Simulation summary

| Compound | Space group | Theory | Result |
|---|---|---|---|
| BaEuMgTe3 | Cmcm | r²SCAN+rVV10 | n(Ba 5p) per atom summed over filled states 6.0; centre of gravity of the occupied Ba 5p states with respect to the Fermi energy -14.72 eV; n(Eu 5d) per atom summed over filled states 1.5; n(Eu 4f) per atom summed over filled states 7.0; centre of gravity of the occupied Eu 4f states with respect to the Fermi energy -0.15 eV; n(Te 5s) per atom summed over filled states 1.8 |
| Rb4AgAuSb2 | C2/m | r²SCAN+rVV10 | n(Sb 5s) per atom summed over filled states 1.7; centre of gravity of the occupied Sb 5s states with respect to the top of the valence band -8.23 eV; n(Sb 5p) per atom summed over filled states 4.5; centre of gravity of the occupied Sb 5p states with respect to the top of the valence band -1.06 eV |
| SrIr4Si3 | P4/mmm | r2SCAN | minimum iridium–silicon bond distance d_min 2.35 Å; minimum strontium–silicon bond distance d_min 3.20 Å |
| C5H4CdN10 | P-1 | r²SCAN+rVV10 | mean Bader basin volume V_Bader of Cd 15.1 Å^3; mean Bader basin volume V_Bader of C 8.4 Å^3; mean Bader basin volume V_Bader of N 14.1 Å^3; mean Bader basin volume V_Bader of H 5.7 Å^3 |